Simulation summary

1. Si$_{3}$H$_{8}$ adsorbed at the Si-terminated (011) face of MnP-structured RhSi, with axes b < a < c: rev-vdW-DF2 (remark: some starts fell apart, so it may be short-lived) nearest surface Rh distance from adsorbate Si 2.35 angstrom, shortest bond from adsorbate Si to surface Si 2.56 angstrom, nearest surface Rh distance from adsorbate H 1.66 angstrom, nearest surface Si distance from adsorbate H 1.72 angstrom, max. Si-H bond length (adsorbate) 1.88 angstrom, largest Si-Si bond length inside the adsorbate 2.37 angstrom
2. Si* on Rh(211): rev-vdW-DF2 nearest surface Rh distance from adsorbate Si 2.36 angstrom